Computed values

rVV10 run on ZrVS3Se [Pm], +1.5% uniaxial strain along [010], other dimensions held finished: theoretical band gap = 0.0 eV